First-principles data

formula & system & theory & remark & result \\
\hline
aqueous half-reaction [Cu(SO4)2(H2O)4]²⁻ + e⁻ ⇌ [Cu(SO4)2]³⁻ + 4 H2O & ligand, in any protonation state: sulfate & ωB97M-V/SMD//B3LYP-D4 with 12 explicit outer waters & the method's mean absolute error on like measurements is 0.19 V & E° vs SHE -0.13 V \\
bare (0001)-oriented cobalt surface & surface Co atom (bonded to H and 9 Co; level with the adsorbate-free surface's top heavy atom; one of 6 alike) beside reacted AsH3 (split into As (on Co) and 3 × H (on Co)), θ = 1.19 nm⁻² & r2SCAN on r2SCAN+rVV10 geometries & other products may be lower & Co Bader charge (ground state) 0.07 e; Co Bader charge (core-hole state, incl. hole charge) -0.05 e; Co local magnetic moment (spin part, ground state) 1.82 μ_B; μ_spin(Co) with the core hole 0.46 μ_B; CLS_max − CLS_min for Co 2p3/2 over like atoms (initial state) 0.07 eV \\
thermal ALD of NbSi2 on Si-terminated NbSi2(10-12) using NbCl5, SiHCl3 and H2 in sequence & doses: 10 Pa for 2 s then 100 Pa for 10 s then 100 Pa for 10 s, with 5 s purges & a mean-field microkinetic model on r2SCAN+rVV10//rev-vdW-DF2 (worse than guessing on published processes) & this model missed its lab check; some by-products' volatility is assumed; saturation is unsure, as dense layers rebuild the surface; no growth of NbSi2, with solid Nb3Cl8 favoured; that may be false, as this functional puts deposition too far uphill & net growth per cycle of niobium at a deposition temperature of 100 °C 0.00 atoms/nm²; net growth per cycle of silicon at a deposition temperature of 100 °C 0.00 atoms/nm² \\
clean Mo(110) vs. amorphous SiO2 with 4.1 OH/nm² & initial uptake of MoCl5 after the inhibitor butanoic acid (100 Pa; a full layer wherever it stays), precursor pressure of 10 Pa & transition-state theory on rev-vdW-DF2//r2SCAN+rVV10 (no better than guessing on published processes) & this method missed its lab check on sticking probabilities; first steps on ideal surfaces, not a film's selectivity; one patch of a glass that a learned potential made; the limits are for a further step that takes 1 s or no time; the slab has a lower form; this approach missed its lab check on selectivity; uptake on SiO2 is rough & lower bound on the uptake rate on Mo(110) relative to that on SiO2 at 250 °C, as log10 3.7; upper estimate of log10 of the uptake rate on Mo(110) relative to SiO2 at 250 °C 21.3 \\